DFT results

Task: estimate the DD-r²SCAN result for S on the O site in monoclinic hafnium oxide (3-fold Hf-coordinated O site, mean distance 2.08 Å, total magnetic moment 0 μB for q = +8 and 1 μB for q = +7) (remark: it has rearranged away from the named sites; the same atoms are lower as another defect; one charge is never the lowest (negative U); an unsure charge correction; such values missed their lab check).
Answer: structural relaxation energy of the q = +8 state from the atomic positions of the q = +7 state 3.24 eV and structural relaxation energy of the q = +7 state from the atomic positions of the q = +8 state 2.74 eV

Task: estimate the DD-r²SCAN result for a native Si interstitial in beta-silicon nitride (space group P6_3/m) (spin state with total moment 1 μB for defect charge +3 and 0 μB for defect charge +2, metastable form of the defect at charge +2) (remark: such values missed their lab check).
Answer: structural relaxation energy of the q = +3 state from the atomic positions of the q = +2 state 1.18 eV, Huang–Rhys factor in charge state +3, starting from the geometry of charge state +2 19, effective phonon energy at charge +3, +3/+2 configuration coordinate 55 meV, structural relaxation energy of the q = +2 state from the atomic positions of the q = +3 state 1.29 eV, Huang–Rhys factor in charge state +2, starting from the geometry of charge state +3 25 and effective phonon energy at charge +2, +3/+2 configuration coordinate 46 meV

Q: What does r²SCAN give for the H-C pair (H_i–C_i) in silicon (net magnetization 0 μB (q = +1), 1 μB (q = 0)) (remark: such values missed their lab check)?
A: The structural relaxation energy of the q = +1 state from the atomic positions of the q = 0 state is 0.17 eV, the Huang–Rhys factor in charge state +1, starting from the geometry of charge state 0 is 8.2, the effective phonon energy at charge +1, +1/0 configuration coordinate is 20 meV, the structural relaxation energy of the q = 0 state from the atomic positions of the q = +1 state is 0.08 eV, the Huang–Rhys factor in charge state 0, starting from the geometry of charge state +1 is 3.9 and the effective phonon energy at charge 0, +1/0 configuration coordinate is 20 meV.

Q: What does HISS give for Os on the Ga site in IGZO (space group P2/m) (cation-ordered structure, total magnetic moment 1 μB for q = +2 and 0 μB for q = +1) (remark: the spin is unsure; such values missed their lab check)?
A: The structural relaxation energy of the q = +2 state from the atomic positions of the q = +1 state is 1.02 eV, the Huang–Rhys factor in charge state +2, starting from the geometry of charge state +1 is 22, the effective phonon energy at charge +2, +2/+1 configuration coordinate is 40 meV, the structural relaxation energy of the q = +1 state from the atomic positions of the q = +2 state is 1.03 eV, the Huang–Rhys factor in charge state +1, starting from the geometry of charge state +2 is 23 and the effective phonon energy at charge +1, +2/+1 configuration coordinate is 40 meV.

Q: What does HSE give for W on the Si site in 4H-silicon carbide (space group P6_3mc) (k configuration on the Si sublattice, M(q = +2) = 0 μ_B, M(q = +1) = 1 μ_B) (remark: such values missed their lab check)?
A: The structural relaxation energy of the q = +2 state from the atomic positions of the q = +1 state is 0.34 eV, the Huang–Rhys factor in charge state +2, starting from the geometry of charge state +1 is 4.5, the effective phonon energy at charge +2, +2/+1 configuration coordinate is 66 meV, the structural relaxation energy of the q = +1 state from the atomic positions of the q = +2 state is 0.33 eV, the Huang–Rhys factor in charge state +1, starting from the geometry of charge state +2 is 4.5 and the effective phonon energy at charge +1, +2/+1 configuration coordinate is 65 meV.

Q: What does HSE give for W on the Hf site in HZO (space group Pc) (net magnetization 2 μB (q = 0), 3 μB (q = -1)) (remark: from an extrapolated curve; such values missed their lab check)?
A: The structural relaxation energy of the q = -1 state from the atomic positions of the q = 0 state is 1.27 eV and the Huang–Rhys factor in charge state -1, starting from the geometry of charge state 0 is 49.

Q: What does HISS give for Tc on the Ga site in beta-gallium oxide (space group C2/m) (4-coordinate Ga site, mean Ga–O bond length 1.84 Å, spin-only moments 1 μB (charge +3) and 2 μB (charge +2), charge +2 in a higher-lying local minimum) (remark: such values missed their lab check)?
A: The structural relaxation energy of the q = +3 state from the atomic positions of the q = +2 state is 1.19 eV, the Huang–Rhys factor in charge state +3, starting from the geometry of charge state +2 is 26, the effective phonon energy at charge +3, +3/+2 configuration coordinate is 40 meV, the structural relaxation energy of the q = +2 state from the atomic positions of the q = +3 state is 1.25 eV, the Huang–Rhys factor in charge state +2, starting from the geometry of charge state +3 is 27 and the effective phonon energy at charge +2, +3/+2 configuration coordinate is 41 meV.

Task: estimate the DD-r²SCAN result for an interstitial W atom in gallium nitride (spin state with total moment 2 μB for defect charge +2 and 1 μB for defect charge +1, metastable form of the defect at charge +1) (remark: such values missed their lab check).
Answer: structural relaxation energy of the q = +2 state from the atomic positions of the q = +1 state 0.60 eV, Huang–Rhys factor in charge state +2, starting from the geometry of charge state +1 18, effective phonon energy at charge +2, +2/+1 configuration coordinate 28 meV, structural relaxation energy of the q = +1 state from the atomic positions of the q = +2 state 0.55 eV, Huang–Rhys factor in charge state +1, starting from the geometry of charge state +2 17 and effective phonon energy at charge +1, +2/+1 configuration coordinate 27 meV

Task: estimate the DD-r²SCAN result for As on the O site in quartz (silica) (space group P3_221) (spin state with total moment 1 μB for defect charge +2 and 0 μB for defect charge +1, metastable form of the defect at charge +2) (remark: the spin is unsure; a lower electronic state was found; a lower state was found; such values missed their lab check).
Answer: structural relaxation energy of the q = +2 state from the atomic positions of the q = +1 state 1.68 eV and structural relaxation energy of the q = +1 state from the atomic positions of the q = +2 state 1.83 eV

Task: estimate the r²SCAN result for Ni on the Al site in aluminum nitride (net magnetization 3 μB (q = 0), 2 μB (q = -1)) (remark: such values missed their lab check).
Answer: structural relaxation energy of the q = 0 state from the atomic positions of the q = -1 state 0.58 eV, Huang–Rhys factor in charge state 0, starting from the geometry of charge state -1 7.4, effective phonon energy at charge 0, 0/-1 configuration coordinate 68 meV, structural relaxation energy of the q = -1 state from the atomic positions of the q = 0 state 0.61 eV, Huang–Rhys factor in charge state -1, starting from the geometry of charge state 0 7.7 and effective phonon energy at charge -1, 0/-1 configuration coordinate 68 meV

Task: estimate the HISS result for an interstitial N atom in zinc oxide (net magnetization 2 μB (q = +1), 1 μB (q = 0)) (remark: such values missed their lab check).
Answer: structural relaxation energy of the q = +1 state from the atomic positions of the q = 0 state 1.25 eV, Huang–Rhys factor in charge state +1, starting from the geometry of charge state 0 32, effective phonon energy at charge +1, +1/0 configuration coordinate 36 meV, structural relaxation energy of the q = 0 state from the atomic positions of the q = +1 state 1.38 eV, Huang–Rhys factor in charge state 0, starting from the geometry of charge state +1 33 and effective phonon energy at charge 0, +1/0 configuration coordinate 39 meV

Q: What does HSE give for an interstitial Ru atom in α-alumina (net magnetization 2 μB (q = +4), 1 μB (q = +3)) (remark: the same atoms are lower as another defect; it has rearranged away from the named sites; an unsure charge correction; such values missed their lab check)?
A: The structural relaxation energy of the q = +4 state from the atomic positions of the q = +3 state is 1.03 eV, the Huang–Rhys factor in charge state +4, starting from the geometry of charge state +3 is 13, the effective phonon energy at charge +4, +4/+3 configuration coordinate is 64 meV, the structural relaxation energy of the q = +3 state from the atomic positions of the q = +4 state is 1.09 eV, the Huang–Rhys factor in charge state +3, starting from the geometry of charge state +4 is 14 and the effective phonon energy at charge +3, +4/+3 configuration coordinate is 67 meV.